Calculated properties

crystal  symmetry  system  functional  remark  result
hydroxylated α-cristobalite SiO2(101) (single silanols, 4.9 OH/nm²)  -  reaction B-O-H* + AlMe3 → B-O-AlMe2* + CH4 (next cycle's ligand exchange; following O-H* + BCl3 → O-BCl2* + HCl and then O-BCl2* + H2O → O-BCl(OH)* + HCl and then O-BCl(OH)* + H2O → O-B(OH)2* + HCl; the grafted B is bonded to one O of the surface), 1.63 nm² cell  HSE06-D3(BJ)//r2SCAN+rVV10  other bonds change too  calculated gap of the thin slab with its surface states (after the step, with any gaseous product gone) 5.56 eV; highest occupied level of the slab (after the step, with any gaseous product gone, relative to vacuum) -7.02 eV; lowest unoccupied level of the slab (after the step, with any gaseous product gone, relative to vacuum) -1.45 eV
bixbyite indium sesquioxide  -  Mg_In, on the In site with 6 O neighbours at a mean 2.19 Å, net spin 2 μB at charge +1 and 1 μB at charge 0  HISS  the same atoms are lower as another defect  mass-weighted displacement ΔQ between the charge states (+1/0) 5.51 amu^½ Å; largest displacement of an atom between the charge states (+1/0) 0.29 Å
WN (tungsten mononitride)  Pm-3m, cubic  Br bound to the N vacancy, Br next to 4 W and 8 N, including the vacancy's formation, Br taken from HBr with release of H2, removed N referred to the pure element  PBEsol on rescaled r2SCAN geometries  not checked against measurements; the small cell strains the trapped impurity, raising its energy  solution energy (without zero-point energy) 5.77 eV; solution energy (with zero-point energy from r2SCAN) 5.79 eV
gas-phase ligand exchange between SnCl2 and GeH4 to form SnHCl and GeH3Cl  -  -  PBE0-D3(BJ)//ωB97X-D3(BJ)  not checked against measurements  reaction enthalpy at 298 K 83.9 kJ/mol
Sr_i in amorphous Ta2O5  -  charge +2, mean over cells  r2SCAN  a learned potential made the glass  Bader charge of Sr (at the start of migration) 1.69 e; net spin moment (at the start of migration) 0.0 μB; distance from Sr to its nearest atom (at the start of migration) 2.45 Å; strain energy of the glass (at the start of migration) 1.27 eV
4H-carborundum  -  C_Si-F_C complex, on the hexagonal site of Si and the quasi-cubic site of C, and after taking an electron on the hexagonal site of C and the hexagonal site of Si, net spin 1 μB at charge -2 and 0 μB at charge -3, in a metastable form at charge -3  HSE06  one charge is never the lowest (negative U); such values missed their lab check  relaxation energy (charge -2, from the geometry of charge -3) 0.45 eV; Huang Rhys factor (charge -2, from the geometry of charge -3) 9.8; effective phonon energy (charge -2, along the -2/-3 configuration coordinate) 40 meV; relaxation energy (charge -3, from the geometry of charge -2) 0.47 eV; Huang Rhys factor (charge -3, from the geometry of charge -2) 11; effective phonon energy (charge -3, along the -2/-3 configuration coordinate) 38 meV
wurtzite zinc monoxide  P6_3mc, hexagonal  Bi_Zn, net spin 0 μB at charge +3 and 1 μB at charge +2  r2SCAN  one charge would lose its carrier to a band; this method missed its lab check  transition level above valence band (+3/+2) -0.78 eV; transition level below conduction band (+3/+2) 2.04 eV
hexagonal germanium oxide  -  Mg_Ge, net spin 0 μB at charge 0 and 1 μB at charge -1, in a metastable form at charge 0  HSE06  it has rearranged away from the named sites; a lower electronic state was found; from an extrapolated curve; such values missed their lab check  relaxation energy (charge -1, from the geometry of charge 0) 4.43 eV
InF3 (01-12)  -  reaction In* + 3 F* + 3 Hdmae(g) → In vacancy + In(dmae)3(g) + 3 HF(g) (dmae = 2-dimethylaminoethoxide) at a top In atom (originally bonded to 6 F), 1.17 nm² cell  ωB97M-V//r2SCAN+rVV10  r2SCAN+rVV10 missed its lab check on which materials etch  overall reaction energy per atom removed 3.95 eV
the aqueous cleavage of the Si-N bond of Si(OH)3-NHSiH3 (a cluster model of silicon nitride) by HF  -  1 further explicit water, etchant at 1 mol/L, associative path  ωB97M-V/SMD//B3LYP-D4  this method missed its lab check  electronic energy of the reactant complex relative to the separated reactants -24.5 kJ/mol; electronic energy of the first transition state relative to the separated reactants (Si-F forms) -0.3 kJ/mol; electronic energy of the intermediate relative to the separated reactants (adduct) -80.3 kJ/mol; electronic energy of the second transition state relative to the separated reactants (Si-N breaks) -62.4 kJ/mol; electronic energy of the product complex relative to the separated reactants -81.1 kJ/mol
Si0.5Ge0.5(100)-(2×1), with one H on each dimer atom  -  etch step (*Si)SiH3 + *Ge-H → *Si-*Ge + SiH4(g) (SiH4 leaving, with a neighbour's H; once the site has reacted with 2 H2), at the Si that starts bonded to H at 1.48, H at 1.49, H at 1.49 and Si at 2.35 Å, whose 2.35 Å bond breaks, 1.22 nm² cell  transition-state theory on r2SCAN+rVV10  this method missed its lab check on barriers; a lower path may exist; one random arrangement of the alloy  log10 of the rate constant of crossing the barrier in s⁻¹ (25 °C) -19.7; log10 of the rate constant of crossing the barrier in s⁻¹ (250 °C) -5.0; log10 of the rate constant of crossing the barrier in s⁻¹ (600 °C) 2.8
gaseous W(CO)5(OH2)  -  name: aquapentacarbonyltungsten  binary-encounter-Bethe (BEB) theory on G0W0 levels//ωB97X-D3(BJ)  not checked against measurements  total electron-impact ionization cross section at 50 eV 22.4 Å²; total electron-impact ionization cross section at 70 eV 24.3 Å²; total electron-impact ionization cross section at 100 eV 24.4 Å²; total electron-impact ionization cross section at 200 eV 20.3 Å²; total electron-impact ionization cross section at 500 eV 12.4 Å²; total electron-impact ionization cross section at 1000 eV 7.65 Å²
the reaction SiH2Cl2* → SiH2Cl* + Cl* on Si-terminated PtSi(011) (axes b < a < c) precovered with 6.3 Cl per nm²  -  1.58 nm² cell  harmonic transition-state theory on rev-vdW-DF2  this method missed its lab check on clean surfaces' barriers; the layer rearranges into a higher form than its reference, and a lower one may exist; the surface itself rearranges; the barrier may be too high, as the path starts above the reactants' lowest state  log10 of the backward rate constant in s⁻¹ (300 °C, per site at unit coverages) 0.1
β-phase ZrF4(100) with a single added ZrF4 unit  -  reaction Zr* + CO(g) → Zr(CO)* at the added Zr atom (originally bonded to 6 F), 1.54 nm² cell  ωB97M-V//r2SCAN+rVV10  not checked against measurements  reaction energy of the ligand's uptake -0.43 eV
thermal ALD of ZrAl3 on Al-terminated D023-ZrAl3(110) from Zr(N(CH3)2)4, then Al(CH3)3, then H2  -  doses: 10 Pa for 2 s then 100 Pa for 10 s then 100 Pa for 10 s, with 5 s purges  a mean-field microkinetic model on rev-vdW-DF2 (worse than guessing on published processes)  this model missed its lab check; growth from the precursor alone may be false; the model has no sink for the precursor's carbon, so any that stays limits growth; saturation is unsure, as dense layers rebuild the surface; no growth of ZrAl3, with solid ZrN favoured; that may be false, as this functional puts deposition too far uphill; not yet steady  net Al growth per cycle (100 °C) 0.00 atoms/nm²; net Zr growth per cycle (100 °C) 0.00 atoms/nm²
RhAl (rhodium aluminide)  Pm-3m, cubic  Li diffusing by the vacancy mechanism, on Al's site, paired with a vacancy of Al, rich limits set by the pure elements or spontaneous vacancies, ignoring other compounds  r2SCAN  this method missed its lab check; may not be converged with the cell's size; diffusion in real samples may be far faster  activation energy of diffusion with equilibrium vacancies (Rh-rich) 2.49 eV; activation energy of diffusion with equilibrium vacancies (Al-rich) 4.27 eV
Ti at the Si site in amorphous HfO2 and amorphous SiO2 between TiN(001) electrodes with 1.7 additional O per nm²  -  2.8 Å from the electrode's outer plane at interface 2 (with the amorphous SiO2), at a site bonded to 4 O, 8.6×10¹³ per cm²  r2SCAN  one site in one model; not checked against measurements  formation energy at the electrode's Fermi level (against hcp Ti and Si) -0.64 eV
short-circuited TiN(111)/ZnO(0001)/TiN(111) capacitor with a wurtzite film and N-terminated electrodes  -  8 cation planes thick, rock-salt TiN strained to fit the film, single domain  PBEsol on r2SCAN+rVV10 geometries  the same calculation in r2SCAN+rVV10 missed its lab check; an electrode reconstructed; an interface reacted; a band edge may be pinned at the Fermi level; includes any change in the interface's bonding  change in the electron barrier on polarization switching (pointing away from the electrode minus toward it) 0.31 eV
Ti3SiC2 (titanium carbosilicide)  P6_3/mmc, hexagonal  Sb diffusing by the vacancy mechanism, on Si's site, paired with a vacancy of Si  r2SCAN  -  Bader charge of Sb (in the lowest state) -1.04 e; magnetic moment of Sb (in the lowest state) 0 μB; relaxation volume (in the lowest state) 7.3 Å³; shortest Sb-Ti distance (in the lowest state) 2.70 Å; shortest Sb-Si distance (in the lowest state) 3.08 Å
the reaction CH3CH2OH* → CH3CHOH* + H* on Ru(0001) precovered with 2.0 CH2CHCHCH2 per nm²  -  1.02 nm² cell  r2SCAN+rVV10//rev-vdW-DF2  the same calculation in rev-vdW-DF2 missed its lab check on clean surfaces' barriers; any barrier to entering the layer is left out  energy of the transition state relative to the gas-phase reactant -0.04 eV
intermediate in the aqueous cleavage of the Ge-O bond of GeH(GeH3)2-OH (a cluster model of germanium) by OH⁻  -  3 further explicit waters, etchant at 1 mol/L, associative path; at this point: adduct  B3LYP-D4/C-PCM  -  Ge-O distance (bond to the leaving group) 2.065 Å
aminated monoclinic HfO2(001), with 3.8 bridging NH2 and 3.8 bridging OH per nm²  -  C atom (in C7H5CoO2; bonded to O and Co) of reacted CoCp(CO)2 (turned into C7H7CoNO2 (with NH2 from the slab, on Hf)), coverage 0.95 per nm²  r2SCAN ΔSCF on r2SCAN+rVV10 geometries  its lab check passed, but had no case like this; the surface is metastable, as it has a lower form; other products may be lower; less sure, as electrons probably drifted into a level that the hole pulls down  core-level C 1s binding energy (from the vacuum level of the adsorbate-free surface, calibrated to one measured line) 290.61 eV
In-centred dangling bond with As₂O₂ back-bonding near the In-terminated InAs(001)/Al2O3 interface  -  1.0 Å into the InAs from interface 1, the upper cation-terminated (001) face of InAs against Al2O3, total charge 0, reaction: In• + NH3 → In-NH2 + H  r2SCAN+rVV10  one path at one site in one model; an end point may not be fully relaxed; may include a change elsewhere in the stack; the released atom ends up bonded, not free; not checked against measurements  reverse barrier 0.97 eV
amorphous Ga-Zn oxide (Ga:Zn = 1:2)  -  Zn atom (bonded to 4 O; 3.24 Å from the defect) at an O vacancy (charge +2; the missing O was bonded to 1 Ga and 2 Zn; nearest metals Zn at 1.7 Å, Ga at 2.6 Å, Zn at 3.1 Å, Zn at 3.2 Å and Ga at 3.3 Å)  LAK on r2SCAN geometries  such values missed their lab check; a learned potential made the glass  quadrupole coupling C_Q of ⁶⁷Zn 24.2 MHz